Within r2SCANh, Mg4InGa7Sn4N16 in I-4 is found to have a calculated band gap with spin-orbit coupling of 2.19 eV, a density of 5.70 g/cm³ and an energy above competing phases of 49 meV/atom.
Within HSE, La8Ti8Sb7AsO48 in P312 is found to have a calculated band gap with spin-orbit coupling of 4.67 eV, a density of 5.48 g/cm³ and an energy above competing phases of 11 meV/atom.
LaLu31O32(O2)16 in Cm was studied in HSE, where its calculated band gap with spin-orbit coupling equals 5.84 eV.
Within r2SCANh, Bi16Zr7SiO40 in Cm is found to have a calculated band gap with spin-orbit coupling of 2.25 eV, a density of 9.08 g/cm³ and an energy above competing phases of 114 meV/atom.
Mn15SnO4F24 in Cm was studied in r2SCAN+U, where its calculated band gap with spin-orbit coupling equals 3.22 eV.
ordered Mg0.0625Zn0.9375BeSe2 in I-4 was studied in B3LYP, where its calculated band gap with spin-orbit coupling equals 3.59 eV, its density equals 4.61 g/cm³ and its energy above competing phases equals 20 meV/atom.
Pb8Ti7SnO32 in Fmm2 was studied in HSE, where its calculated band gap with spin-orbit coupling equals 2.58 eV, its density equals 7.51 g/cm³ and its energy above competing phases equals 83 meV/atom.
HgZn16Be15Se32 in I-4 was studied in B3LYP, where its calculated band gap with spin-orbit coupling equals 3.24 eV, its density equals 4.82 g/cm³ and its energy above competing phases equals 26 meV/atom.
Within r2SCANh, Ba8Nb15SbO48 in Cm is found to have a calculated band gap with spin-orbit coupling of 3.57 eV, a density of 5.61 g/cm³ and an energy above competing phases of 26 meV/atom.
Cu16Ga15BTe16S16 in P1 was studied in r2SCANh, where its calculated band gap with spin-orbit coupling equals 1.59 eV, its density equals 5.40 g/cm³ and its energy above competing phases equals 52 meV/atom.
Mg7CdZn16S24 in Pm was studied in r2SCANh, where its calculated band gap with spin-orbit coupling equals 3.72 eV, its density equals 3.51 g/cm³ and its energy above competing phases equals 16 meV/atom.
Within HSE, Ba24Pt3Ti20SnO72 in P3m1 is found to have a calculated band gap with spin-orbit coupling of 3.37 eV.
Ba16Ag8Sc7AlO32 in I4/mmm was studied in HSE, where its calculated band gap with spin-orbit coupling equals 3.12 eV.
Al27Sb26N in P1 was studied in HSE, where its calculated band gap with spin-orbit coupling equals 0.97 eV, its density equals 4.25 g/cm³ and its energy above competing phases equals 54 meV/atom.
Within B3LYP, Y4BiIn3(AsO4)8 in I-42m is found to have a calculated band gap with spin-orbit coupling of 4.31 eV, a density of 5.29 g/cm³ and an energy above competing phases of 36 meV/atom.
LiAg7Al8O16 in P-6m2 was studied in HSE, where its calculated band gap with spin-orbit coupling equals 3.10 eV, its density equals 5.88 g/cm³ and its energy above competing phases equals 34 meV/atom.